crystal; symmetry; case; method; remark; result
a-InZnO (In:Zn = 1:1); -; O atom (bonded to 3 In and 1 Zn at 2.02 to 2.39 Å), defect-free, quenched sample 7; r2SCAN with semicore states; "such values missed their lab check; a learned potential made the glass"; quadrupole coupling C_Q of ¹⁷O -2.36 MHz
a-GaZnO (Ga:Zn = 1:1); -; "O atom (neighbours Ga at 1.83 Å (which has 4 O), Ga at 1.85 Å (4 O), Zn at 2.01 Å (3 O); 3.2 Å from the defect) at an O vacancy holding one H (charge +1; as H on metal; the missing O was bonded to 2 Ga and 1 Zn; nearest metals Ga at 1.6 Å, Ga at 2.0 Å, Zn at 2.5 Å, Zn at 3.1 Å and Zn at 3.3 Å)"; LAK ΔSCF on r2SCAN geometries; "not checked against measurements; a learned potential made the glass; without the cell's charged background, about 0.2 eV higher per unit of positive charge"; core-level O 1s binding-energy shift (relative to its element's mean in the defect-free film) 0.64 eV
a single Ge adatom on TiN(111), with a full layer of NH in the places of the next N; -; -; r2SCAN+rVV10; an idealized termination; "distance to the nearest N atom (at its lowest site) 1.99 Å; height above the clean surface's outermost atom (at its lowest site) 0.26 Å; Bader charge (at its lowest site) 1.11 e; magnitude of its Hirshfeld spin moment (at its lowest site) 0.00 μB"
amorphous Ga2O3; -; "O atom (neighbours Ga at 1.88 Å (which has 4 O), Ga at 1.89 Å (4 O), Ga at 2.09 Å (4 O); 2.35 Å from the defect) at an O vacancy with one H 2.5 Å away (charge 0; as H on metal; the missing O was bonded to 3 Ga; the metals nearest to the vacant site are Ga at 1.8 Å, Ga at 1.8 Å, Ga at 2.5 Å, Ga at 3.1 Å and Ga at 3.4 Å)"; LAK on r2SCAN geometries; "not checked against measurements; a learned potential made the glass; this form is never the stable one in HSE06"; "isotropic ¹⁷O hyperfine coupling -85.0 MHz; principal ¹⁷O hyperfine value (smallest in size) -76.0 MHz; principal ¹⁷O hyperfine value (middle in size) -76.0 MHz; principal ¹⁷O hyperfine value (largest in size) -104 MHz"
a-InGaO (In:Ga = 1:2); -; "O atom (neighbours Ga at 1.78 Å (which has 4 O), Ga at 1.79 Å (4 O); 3.12 Å from the defect) at an O vacancy (charge +2; the missing O was bonded to 2 In and 1 Ga; nearest metals In at 2.2 Å, In at 2.3 Å, Ga at 2.8 Å, Ga at 3.3 Å and Ga at 3.5 Å)"; r²SCAN; "not checked against measurements; a learned potential made the glass; includes a lasting rearrangement of the glass; without the cell's charged background, about 0.2 eV higher per unit of positive charge; with the core hole its sign may differ"; "initial-state O 1s binding-energy shift (relative to its element's mean in the defect-free film) -0.51 eV; initial-state O 1s binding-energy shift (relative to the same atom without the defect) -1.16 eV"
surface reaction of adsorbed Si3H8 with adsorbed I, giving adsorbed SiH3SiH2SiH2 and HI, on Si-terminated tetragonal MoSi2(112) carrying 5.6 pre-adsorbed I per nm²; -; 1.24 nm² cell; r2SCAN+rVV10//rev-vdW-DF2; "the same calculation in rev-vdW-DF2 missed its lab check on clean surfaces' barriers; the surface itself rearranges; the layer rearranges into a higher form than its reference, and a lower one may exist; the barrier may be far too high, as the path may not begin at the reactant's lowest pose; the search may have missed a lower arrangement of the layer"; "activation barrier from the separately adsorbed reactants 1.50 eV; reverse activation barrier from the separately adsorbed products 0.92 eV"
the aqueous cleavage of the Si-O bond of Si(OH)3-OSiH3 (a cluster model of SiO2) by acid hydrolysis with H3O⁺; -; 4 further explicit waters, etchant at 1 mol/L, associative path; PBE0-D3(BJ)/SMD//B3LYP-D4; "this method missed its lab check; the change with temperature is unreliable; probably too high, as the hydronium must stay beside the bond"; "log10 of the Eyring rate per bond in s⁻¹ (80 °C, 1 mol/L of etchant) -0.9; log10 of the Eyring rate per bond in s⁻¹ (160 °C, 1 mol/L of etchant) -0.4"
Ru at the Σ3 (111)[1-10] symmetric tilt grain boundary (coherent twin) in fcc Ir; -; substituting for Ir, 3.12 solute atoms per nm²; r2SCAN + Landauer transport; "this method missed its lab check on pure metals' clean boundaries; the solute hardly binds there; the solute's site lies off the boundary plane; may not be converged"; "specific resistance added to the clean boundary's 0.0196 fΩ m²; specific resistance 0.117 fΩ m²; mean electron reflection probability 18.2 %; Landauer conductance per area 1.549 ×10¹⁵ S/m²"
SnS2; P-3m1; 1T polytype, in shear on (0001) along [2-1-10], other stresses relaxed; r2SCAN+rVV10; the indices depend on the axes' setting, which may be turned 180° about c from the usual one; stiffness of the softest long-wavelength acoustic wave (at 6.1% shear strain) 1.3 GPa
GaAs; F-43m; ordered alloy with N on 1 of 8 As sites, neutral Ga8As7N cell of symmetry F-43m, in tension along [111], other stresses relaxed; r²SCAN; the structure may change to another form before the highest stress; "true tensile stress (at 6.6% tensile strain) 4.25 GPa; true tensile stress (at 9.1% tensile strain) 6.11 GPa; true tensile stress (at 11.6% tensile strain) 7.88 GPa; true tensile stress (at 14.1% tensile strain) 9.38 GPa; true tensile stress (at 16.6% tensile strain) 10.3 GPa; true tensile stress (at 19.1% tensile strain) 10.7 GPa"
isolated Pd adatom at the A-type step (square microfacet) of Ru(0001); -; -; transition-state theory on r2SCAN+rVV10 with PBEsol's prefactor; "this method missed its lab check on barriers; the slab's magnetism may be an artefact"; "rate per path of descending the step by a hop (25 °C) 3.1 s⁻¹; rate per path of descending the step by a hop (100 °C) 740 s⁻¹; rate per path of descending the step by a hop (250 °C) 380000 s⁻¹; rate per path of descending the step by a hop (400 °C) 1.2e+07 s⁻¹"
a-InGaO (In:Ga = 1:1); -; O atom (bonded to 1 In and 2 Ga at 1.89 to 2.11 Å), defect-free, quenched sample 8; r2SCAN with semicore states; "such values missed their lab check; a learned potential made the glass"; quadrupole coupling C_Q of ¹⁷O -2.91 MHz
gas-phase dissociative electron attachment e⁻ + Ti(C5Me5)H3 → Ti(C5Me5)H2 + H⁻; -; -; B2GP-PLYP-D3(BJ)//ωB97X-D3(BJ); not checked against measurements; thermochemical threshold energy at 0 K 2.00 eV
Si(111), with one F on each top Si atom; -; "etch step (*Si)SiF3 + Br(g) → *Si• + SiBrF3(g) (Br• breaking the last Si-Si back bond; once the site has reacted with 2 F2), 1.15 nm² cell"; transition-state theory on RPBE//r2SCAN+rVV10; "r2SCAN+rVV10 missed its lab check on barriers; an adsorbed atom starts beneath the surface; semilocal DFT tends to lower or remove radicals' barriers; without the halogen atom's spin-orbit coupling"; "log10 of the rate of crossing the barrier in s⁻¹ (from the gas at 1 Torr, per free site, 25 °C) -3.9; log10 of the rate of crossing the barrier in s⁻¹ (from the gas at 1 Torr, per free site, 250 °C) -0.5; log10 of the rate of crossing the barrier in s⁻¹ (from the gas at 1 Torr, per free site, 600 °C) 1.3"
solid Os2(C5H4Me)2(CO)4; -; molecular crystal, space group P21/c, 2 formula units per primitive cell, hypothetical packing copied from the Ru analogue; rev-vdW-DF2; "this method missed its lab check on differences between like compounds; melting and decomposition are ignored; this method overstates metal-organics' vapor pressures, on average over tenfold; this functional's sublimation energies depend on the pseudopotentials"; "log10 of the vapor pressure in Pa (25 °C) -7.6; log10 of the vapor pressure in Pa (175 °C) 0.5; log10 of the vapor pressure in Pa (225 °C) 2.1; log10 of the vapor pressure in Pa (275 °C) 3.4; sublimation temperature at a vapor pressure of 1 Torr 499 K"
clean Si0.25Ge0.75(001) (2 × 1); -; "band of the Si-Si stretch of SiH bonded to two Cl and Si (mixed with the symmetric Si-Cl stretch of Cl bonded to Si; motion of the slab's own bonds; one mode per cell) at the reacting site after the step SiH2Cl2(g) → SiHCl2* + H* (at the two atoms of one dimer (bare Si and bare Si)), 2.5 nm² cell"; GGA-PBEsol; the product may have lower forms; harmonic wavenumber 435 cm-1